| Compound | Space group | Theory | Cell volume per atom [Å³ per atom] |
|---|---|---|---|
| trigonal calcium magnesium nitride (CaMg₂N₂) | P3̄m1 | DFT-PBE | 13 |